Calculated properties

Calculations on NiGa (space group P6/mmm, hexagonal) (pair: Ga Ni) with a learned potential yield a minimum energy cost of exchanging two atoms (MLIP) of 1.91 eV and a MLIP energy difference (most favourable other ordered configuration in a small cell minus this one) of 225 meV atom⁻¹.
With a learned potential, we obtain for SrRh$_{2}$Ga$_{2}$ (space group I4/mmm, tetragonal) (pair: Ga Rh) a minimum energy cost of exchanging two atoms (MLIP) of 2.47 eV and a MLIP energy difference (most favourable other ordered configuration in a small cell minus this one) of 124 meV atom⁻¹.
Calculations on RhPtP (space group F$\bar{4}$3m, cubic) (pair: Pt Rh) with a learned potential yield a minimum energy cost of exchanging two atoms (MLIP) of 0.05 eV and a MLIP energy difference (most favourable other ordered configuration in a small cell minus this one) of -1 meV atom⁻¹.
Calculations on ZrCuSiAs (space group P4/nmm) (pair: As Si) with a learned potential yield a minimum energy cost of exchanging two atoms (MLIP) of 0.32 eV and a MLIP energy difference (most favourable other ordered configuration in a small cell minus this one) of 38 meV atom⁻¹.